N2H4(ad) → 2 NH2(ad) on Mo(110) (CO precoverage: 12.5 nm⁻²), in-plane cell area 1.12 nm² | RPBE//rev-vdW-DF2 (remark: any barrier to entering the layer is left out) | energy of the transition state relative to the gas-phase reactant: 1.51 eV
the reaction RuCl2(CO)3* → RuCl(CO)3* + Cl* on Ru(0001) precovered with 3.9 Cl per nm², 1.02 nm² cell | rev-vdW-DF2 (remark: this method missed its lab check on clean surfaces' barriers; any barrier to entering the layer is left out) | energy of the transition state relative to the gas-phase reactant: -3.83 eV
IrH(PF3)4(ads) → Ir(PF3)4(ads) + H(ads) on Ir(111) at a CO precoverage of 5.6 nm⁻², in-plane cell area 1.61 nm² | rev-vdW-DF2 (remark: this method missed its lab check on clean surfaces' barriers; the barrier may be too high, as the path starts above the reactants' lowest state) | energy of the transition state relative to the gas-phase reactant: 0.65 eV
CH3CH2I(ads) → C2H5(ads) + I(ads) on Rh(111) at a CH2CHCH2 precoverage of 3.0 nm⁻², in-plane cell area 1.01 nm² | optB88-vdW//rev-vdW-DF2 (remark: the same calculation in rev-vdW-DF2 missed its lab check on clean surfaces' barriers; any barrier to entering the layer is left out) | energy of the transition state relative to the gas-phase reactant: -0.52 eV